Within PBE, a two-dimensional (2D) nanosheet of In2GaSb3Te9 (remark: doubtful: it includes the strain energy of another functional's geometry) is found to have a ΔE_mix vs. isostructural 2D InSbTe3 and 2D GaSbTe3 of -0.147 meV per atom.